First-principles data

PET-MAD-S 1.6 (machine-learned potential) predicts that monoclinic HfZrTiN2 (Cm) has a K_0 of 188 GPa. HISS gives the (100) surface plane of orthorhombic CoIn2 (Fddd) (5.2 Å thick film) (remark: doubtful: it includes the strain energy of another functional's geometry) a surface formation energy of -0.2 J m⁻². PET-OMAD-S (machine-learned potential) gives the (100) surface plane of orthorhombic IrIn3 (Pnma) (7.5 Å thick film) a surface formation energy of 1.2 J m⁻². r²SCAN predicts that the (001) surface plane of tetragonal RbO4I (I4_1/a) (6.5 Å thick film) has a calculated E_g of 3.5 eV. r²SCAN predicts that a neutral O interstitial in NiAg8 (I4/mmm) (27-atom cell, from the pure elements) has a defect formation enthalpy ΔH_f of -0.4 eV. r²SCAN+SOC gives monoclinic Ag5Al6 (C2/m) an electronic DOS in a window of about ±0.4 eV centered on the Fermi energy of 0.279 states/eV per atom. PET-OMAD-S (machine-learned potential) gives orthorhombic TaWAs2 (Amm2) a ΔH_f of -0.2 eV atom⁻¹. SevenNet-l3i5 (machine-learned potential) predicts that orthorhombic MgHg2Se3 (Imm2) has a shear modulus (VRH average) of 13.50 GPa, a VRH Young's modulus of 36.54 GPa, a Poisson's ratio (Hill) of 0.354, a longitudinal wave velocity of the polycrystalline aggregate of 3.107 km/s, a polycrystalline shear wave velocity of 1.478 km/s and a Debye temperature from elastic wave velocities of 159.9 K. GGA-PBEsol gives the (010) surface plane of monoclinic Sr2N2F (C2/c) (8.4 Å thick film) an electronic DOS in a window of about ±0.2 eV centered on the Fermi energy of 0.578 states/eV per atom. PBEsol+D3(BJ) predicts that the (010) surface of LuBiO4 (C2/c) (5.5 Å film) has a conduction band minimum below the vacuum level of 5.7 eV. PBEsol+U gives the (11-20) surface plane of trigonal Ti6NO2 (P-31m) (5.1 Å thick film) (remark: doubtful: it includes the strain energy of another functional's geometry) a surface formation energy of 2.7 J m⁻². GGA-PBEsol gives a neutral B self-interstitial (B_{i}) in rhombohedral Zr6BI12 (R-3) (supercell size: 38 atoms) an electronic DOS in a window of about ±0.4 eV centered on the Fermi energy of 0.320 states/eV per atom. GGA-PBEsol gives the (100) surface plane of tetragonal ordered Mg0.4Zn0.6Te (I-4m2) (8.8 Å thick film) a calculated minimum direct band gap of 1.946 eV. rev-vdW-DF2 predicts that a 2D slab of monoclinic HfTaTi2Se8 (C2/m) (2-layer-thick film) has a workfunction of 5.3 eV. MVS predicts that MgPt4Pd4 (I4/mmm) has a calculated E_g of 0.0 eV. HSE predicts that the (110) surface plane of cubic CrIrGa2 (Fm-3m) (4.3 Å thick film) has a net spin moment of 1.1 μB/atom.